Formula & Space group & Method & Remark & Result \\
\hline
TaMo$_{3}$CN & Imm2 & PET-OMAD-S (machine-learned potential) & - & shear modulus (Hill average) 126.3 GPa; Young's modulus (Hill average) 326.6 GPa; Poisson's ratio (Hill average) 0.293; longitudinal speed of sound in a polycrystal 6.228 km/s; transverse speed of sound in a polycrystal 3.371 km/s; elastic Debye temperature 484.9 K \\
HgCd3SSe3 & Cm & SevenNet-0 (machine-learned potential) & - & shear modulus (Hill average) 12.99 GPa; Young's modulus (Hill average) 35.56 GPa; highest zone-centre vibration of the computed cell 241.0 cm⁻¹; Poisson's ratio (Hill average) 0.369; longitudinal speed of sound in a polycrystal 3.305 km/s; transverse speed of sound in a polycrystal 1.506 km/s \\
CdZn$_{3}$O$_{4}$ & P$\bar{4}$m2 & MACE-MPA-0 (machine-learned potential) & - & shear modulus (Hill average) 32.34 GPa; Young's modulus (Hill average) 88.68 GPa; elastic constant C11 176.4 GPa; elastic constant C12 63.80 GPa; elastic constant C13 103.2 GPa; elastic constant C33 139.5 GPa \\
Mg$_{4}$Bi & P$\bar{3}$m1 & PET-OMat-S (machine-learned potential) & - & shear modulus (Hill average) 16.44 GPa; Young's modulus (Hill average) 43.38 GPa; elastic constant C11 70.74 GPa; elastic constant C12 47.44 GPa; elastic constant C13 10.17 GPa; elastic constant C33 85.35 GPa \\
Ba$_{2}$CuAgC & P4/mmm & MACE-MPA-0 (machine-learned potential) & - & shear modulus (Hill average) 14.48 GPa; Young's modulus (Hill average) 38.05 GPa; elastic constant C11 70.43 GPa; elastic constant C12 9.12 GPa; elastic constant C13 13.19 GPa; elastic constant C33 99.97 GPa \\
Be$_{2}$Cd$_{4}$SeTe$_{5}$ & P3m1 & DFT-PBEsol & - & shear modulus (Hill average) 17.32 GPa; Young's modulus (Hill average) 46.24 GPa; elastic constant C11 68.69 GPa; elastic constant C12 31.85 GPa; elastic constant C13 32.43 GPa \\
Hg$_{4}$SnGe$_{3}$S$_{4}$ & P3m1 & PET-OMAD-S (machine-learned potential) & doubtful: it relaxed to a cell whose proportions differ from the given one's by over 8% & shear modulus (Hill average) 8.78 GPa; Young's modulus (Hill average) 23.95 GPa; elastic constant C11 56.12 GPa; elastic constant C12 23.23 GPa; elastic constant C13 25.64 GPa; elastic constant C33 26.84 GPa \\
Sr3LaFe4C4 & I4mm & MACE-MPA-0 (machine-learned potential) & - & shear modulus (Hill average) 35.10 GPa; Young's modulus (Hill average) 88.51 GPa; elastic constant C11 153.8 GPa; elastic constant C12 36.72 GPa; elastic constant C13 25.74 GPa; elastic constant C33 91.53 GPa \\
Pb$_{3}$CdTe$_{4}$ & P4/mmm & PET-MAD-S 1.6 (machine-learned potential) & - & shear modulus (Hill average) 20.86 GPa; Young's modulus (Hill average) 53.28 GPa; elastic constant C11 65.59 GPa; elastic constant C12 40.32 GPa; elastic constant C13 12.37 GPa; elastic constant C33 97.52 GPa \\
CdZn4Se2Te3 & R3m & SevenNet-l3i5 (machine-learned potential) & - & shear modulus (Hill average) 18.14 GPa; Young's modulus (Hill average) 48.12 GPa; elastic constant C11 77.09 GPa; elastic constant C12 35.26 GPa; elastic constant C13 27.98 GPa; elastic constant C33 78.69 GPa \\
NiCr$_{2}$SnO$_{6}$ & R3 & rigid-ion Morse (force field) & - & shear modulus (Hill average) 100.2 GPa; Young's modulus (Hill average) 258.4 GPa; elastic constant C11 346.6 GPa; elastic constant C12 146.7 GPa; elastic constant C13 136.4 GPa; elastic constant C33 316.6 GPa \\
CsRbK2O4 & C2 & DFT-PBEsol & - & shear modulus (Hill average) 11.54 GPa; Young's modulus (Hill average) 30.73 GPa; highest zone-centre vibration of the computed cell 838.5 cm⁻¹; energy of mixing from CsKO2 and RbKO2 in the C2/c structure 1.673 meV/atom; Poisson's ratio (Hill average) 0.331; longitudinal speed of sound in a polycrystal 3.590 km/s \\
TiTaAgAl & Pmmm & PET-MAD-S 1.6 (machine-learned potential) & - & shear modulus (Hill average) 62.30 GPa; Young's modulus (Hill average) 161.4 GPa; Poisson's ratio (Hill average) 0.296; longitudinal speed of sound in a polycrystal 4.849 km/s; transverse speed of sound in a polycrystal 2.612 km/s; elastic Debye temperature 340.8 K \\
Na$_{2}$MgHgF$_{6}$ & R3 & PET-MAD-S 1.6 (machine-learned potential) & - & shear modulus (Hill average) 20.03 GPa; Young's modulus (Hill average) 54.11 GPa; elastic constant C11 96.76 GPa; elastic constant C12 53.93 GPa; elastic constant C13 45.45 GPa; elastic constant C33 71.33 GPa \\
Ta$_{6}$PtSn & Pm$\bar{3}$ & SevenNet-0 (machine-learned potential) & - & shear modulus (Hill average) 52.15 GPa; Young's modulus (Hill average) 144.2 GPa; elastic constant C11 281.4 GPa; elastic constant C12 166.4 GPa; elastic constant C44 48.86 GPa; Poisson's ratio (Hill average) 0.383 \\
Cr$_{2}$In & I4/mmm & PET-OMat-S (machine-learned potential) & - & shear modulus (Hill average) 66.22 GPa; Young's modulus (Hill average) 157.7 GPa; elastic constant C11 175.4 GPa; elastic constant C12 22.13 GPa; elastic constant C13 63.97 GPa; elastic constant C33 116.0 GPa \\